Q: What does PET-OMAD-S (machine-learned potential) give for MgCd₂Zn₂S₅ (Imm2, #44)?
A: The bulk modulus B_0 is 65 GPa.

Task: estimate the r2SCAN+SOC result for Ni₈PtSi₃ (P1, #1) (dopants close together) (remark: doubtful: it includes the strain energy of another functional's geometry).
Answer: pairwise interaction energy ΔE_int (positive = repulsive) -0.145 eV

Task: estimate the SOGGA result for Rb₂PdH₄ (I4/mmm, #139) (remark: doubtful).
Answer: m_h* (harmonic average over directions) 7.382 m₀

Q: What does r²SCAN give for a neutral V-on-Ru antisite in TiV2Ru (F-43m) (32-atom cell)?
A: The density of states within about 0.4 eV of the Fermi energy is 1.194 states/eV per atom.

Task: estimate the MACE-MPA-0 (machine-learned potential) result for Sn₄Ge₁₀SiC (P1, #1).
Answer: shear modulus (VRH average) 26.99 GPa, VRH Young's modulus 70.70 GPa, maximum zone-centre phonon frequency ω_max of the modelled cell 462.7 cm⁻¹, energy of mixing ΔE_mix (reference states: Sn₂Ge₅Si and Sn₂Ge₅C, both in space group Cm) 5.871 meV atom⁻¹, Voigt-Reuss-Hill Poisson ratio ν_VRH 0.309 and empirical Vickers hardness estimate 4.076 GPa

Task: estimate the GGA-PBEsol result for Bi_Te (site 2 of 6) in CsSiTe₃ (Cc, #9) (1 out of 24) (remark: doubtful).
Answer: ΔE_sub 0.7 eV

Q: What does r2SCAN+D3(BJ) give for BaBi₂O₄ (R3̄m, #166)?
A: The calculated lowest direct band-gap energy E_dir is 2.862 eV.

Task: estimate the HISS result for the (100) surface of YbAg2Si2 (I4/mmm) (4.1 Å film).
Answer: electron work function 4.0 eV

Q: What does SG4 give for Ru7Rh2Ni (P3m1)?
A: The density of states within about 0.4 eV of the Fermi energy is 1.027 states/eV per atom.

Task: estimate the HSE result for As_Si in Ir₂Si (Pnma, #62) (1 out of 8).
Answer: ΔE_sub 2.0 eV

Task: estimate the rev-vdW-DF2 result for a sheet of elemental phosphorus (P3̄m1, #164) (1 monolayer).
Answer: cleavage energy 0.3 J m-2

Task: estimate the r2SCAN+rVV10 result for the (010) surface of Ir2NiCu2Al5 (Amm2) (6.3 Å film) (remark: doubtful: it includes the strain energy of another functional's geometry).
Answer: surface energy per unit area 1.8 J m-2